{"formula": "tetragonal Sc₂Pt₉Au", "sg": "P4/mmm, No. 123", "xc": "DFT (r2SCAN)", "electric field gradient V_zz at Au [×10²¹ V/m²]": 3.39, "gold electric field gradient (EFG) asymmetry parameter": 0.00}
{"formula": "trigonal BaZnO₂ (0001) on top of tetragonal BaCu₂O₂ (100)", "xc": "r2SCAN+rVV10", "W_sep [J/m2]": 1.10, "potential step due to the interface dipole [eV]": 0.37}
{"formula": "In5S5Br", "sg": "Pmn21", "xc": "r2SCAN + spin-orbit coupling", "n_i at 600 K [per cm³]": 2e+14}
{"formula": "IrSbSe", "sg": "P21/c", "xc": "DFT (r2SCAN)", "electric field gradient V_zz at Ir [×10²¹ V/m²]": 5.95, "iridium electric field gradient (EFG) asymmetry parameter": 0.96, "absolute value of the nuclear quadrupole coupling constant of iridium [MHz]": 117, "Ir NQR frequency ν_NQR (highest line) [MHz]": 67.2}
{"formula": "rhombohedral LiTaTeO₆", "sg": "R3, No. 146", "xc": "DFT (r2SCAN)", "rms atomic displacement of lithium per Cartesian direction at 0 K [Å]": 0.088, "rms atomic displacement of tantalum per Cartesian direction at 0 K [Å]": 0.026, "rms atomic displacement of tellurium per Cartesian direction at 0 K [Å]": 0.026, "rms atomic displacement of oxygen per Cartesian direction at 0 K [Å]": 0.054}
{"formula": "orthorhombic NbOF₃", "sg": "Cmcm, No. 63", "case": "Ti dopant on a Nb site, under the most favorable growth conditions for the defect", "xc": "r2SCAN+rVV10 with HSE06 band edges", "remark": "further charges may be stable", "E_form at the VBM (q = 0) [eV]": 2.10, "E_form at the VBM (q = -1) [eV]": 3.61}
{"formula": "rhombohedral BiScTe₃", "sg": "R3m, No. 160", "xc": "r2SCAN+rVV10", "u_rms of Bi along c at 298 K [Å]": 0.130, "rms thermal displacement of Bi atoms normal to the c axis at 298 K [Å]": 0.106, "u_rms of Sc along c at 298 K [Å]": 0.107, "rms thermal displacement of Sc atoms normal to the c axis at 298 K [Å]": 0.100, "u_rms of Te along c at 298 K [Å]": 0.109, "rms thermal displacement of Te atoms normal to the c axis at 298 K [Å]": 0.100}
{"formula": "CaIrGaAl", "sg": "C2/m", "case": "193Ir Mössbauer spectrum", "xc": "DFT (r2SCAN)", "electric quadrupole splitting at the iridium nucleus [mm/s]": 2.13, "electric field gradient V_zz at Ir [×10²¹ V/m²]": 13.7, "iridium electric field gradient (EFG) asymmetry parameter": 0.28}
{"formula": "orthorhombic MoCrIr₂", "sg": "Pmm2, No. 25", "xc": "r2SCAN + spin-orbit coupling", "magnetocrystalline anisotropy constant [MJ/m³]": 1.55, "anisotropy energy E_ani [meV per magnetic atom]": 0.55}
{"formula": "monoclinic La₆Ir₂Se₃S", "sg": "C2/m, No. 12", "case": "193Ir Mössbauer spectrum", "xc": "r2SCAN+rVV10", "electric quadrupole splitting at the iridium nucleus [mm/s]": -1.84, "electric field gradient V_zz at Ir [×10²¹ V/m²]": -11.4, "iridium electric field gradient (EFG) asymmetry parameter": 0.56}
{"formula": "monoclinic Ba₅AgAu", "sg": "P2₁/m, No. 11", "xc": "DFT (r2SCAN)", "electric field gradient V_zz at Ag [×10²¹ V/m²]": -3.91, "silver electric field gradient (EFG) asymmetry parameter": 0.00, "electric field gradient V_zz at Au [×10²¹ V/m²]": -16.4, "gold electric field gradient (EFG) asymmetry parameter": 0.14, "absolute value of the nuclear quadrupole coupling constant of gold [MHz]": 217, "Au NQR frequency ν_NQR (highest line) [MHz]": 109}
{"formula": "monoclinic Sr₂BiScO₆", "sg": "P2₁/c, No. 14", "case": "Mn dopant on a Sc site, under the most favorable growth conditions for the defect", "xc": "r2SCAN with HSE06 band edges", "remark": "further charges may be stable", "formation energy ΔE_f with the Fermi level at the center of the bandgap [eV]": 0.91}
{"formula": "tetragonal Cr₂TiO₄", "sg": "I4₁/amd, No. 141", "xc": "r2SCAN+U", "rms atomic displacement of chromium per Cartesian direction at 0 K [Å]": 0.045, "rms atomic displacement of titanium per Cartesian direction at 0 K [Å]": 0.041, "rms atomic displacement of oxygen per Cartesian direction at 0 K [Å]": 0.061}
{"formula": "monoclinic Sr₂InTaO₆", "sg": "P2₁/c, No. 14", "case": "In monovacancy", "xc": "r2SCAN with HSE06 band edges", "N_unpaired (q = 0)": 1, "N_unpaired (q = -1)": 0.00}
{"formula": "orthorhombic RbO (001)/tetragonal Bi₂O₂Se (103)", "xc": "r2SCAN+rVV10 with HSE06 band edges", "conduction-band edge of the film above that of the substrate [eV]": 3.33}
{"formula": "Ca2IrCuN", "sg": "P4/mmm", "xc": "DFT (r2SCAN)", "absolute value of the nuclear quadrupole coupling constant of iridium [MHz]": 1070, "Ir NQR frequency ν_NQR (highest line) [MHz]": 535}
{"formula": "orthorhombic Ca₃IrAg", "sg": "Fmmm, No. 69", "xc": "DFT (r2SCAN)", "electric field gradient V_zz at Ir [×10²¹ V/m²]": -29.2, "iridium electric field gradient (EFG) asymmetry parameter": 0.54, "absolute value of the nuclear quadrupole coupling constant of iridium [MHz]": 577, "Ir NQR frequency ν_NQR (highest line) [MHz]": 302, "silver electric field gradient (EFG) asymmetry parameter": 0.19}
{"formula": "tetragonal Mg₄IrCu", "sg": "I422, No. 97", "xc": "DFT (r2SCAN)", "spectral extent of optical hyperbolicity [eV]": 0.00}
{"formula": "cubic In₄GeS₄", "sg": "Pa3̄, No. 205", "case": "hole transport", "xc": "r2SCAN + spin-orbit coupling", "maximum power factor divided by relaxation time at room temperature [×10¹⁰ W/(m K² s)]": 8.9, "maximum power factor divided by relaxation time at 600 K [×10¹⁰ W/(m K² s)]": 15, "maximum power factor divided by relaxation time at 900 K [×10¹⁰ W/(m K² s)]": 17}
{"formula": "NaTa3N5", "sg": "Cmcm", "case": "electrons", "xc": "HSE06 + spin-orbit coupling", "Seebeck coefficient at 600 K and a carrier concentration of 1e+20 cm⁻³ [uV/K]": 8}
{"formula": "monoclinic Bi₄Ti₃O₁₂", "sg": "Pc, No. 7", "case": "Pb dopant on a Bi site, Wyckoff 2a (0.45, 0.25, 0.74), at the chemical potential limit that most favors the defect", "xc": "r2SCAN with HSE06 band edges", "formation energy ΔE_f with the Fermi level at the center of the bandgap [eV]": 0.01}
{"formula": "tetragonal Cu₂AlBS₄", "sg": "I4̄, No. 82", "xc": "DFT (r2SCAN)", "Kurtz–Perry effective second-harmonic generation coefficient d_KP [pm/V]": 5.55, "maximum second-order NLO coefficient d for co-polarized fundamental and SH waves [pm/V]": 7.58}
{"formula": "monoclinic Cs₂Sc₂UTe₆", "sg": "C2/m, No. 12", "xc": "r2SCAN+rVV10 shifted to the HSE06 gap", "index of refraction at 589 nm for light polarized perpendicular to the ab-plane": 2.48, "refractive index for 589 nm light polarised at an angle of 31° to the a-axis": 2.78, "589 nm refractive index along an indicatrix axis inclined at 31° to b": 2.96}
{"formula": "Ag2MoI4O14", "sg": "C2/c", "case": "on the r2SCAN structure", "xc": "G0W0 from r2SCAN, plus r2SCAN's shift by spin-orbit coupling", "calculated E_g (direct) [eV]": 4.05}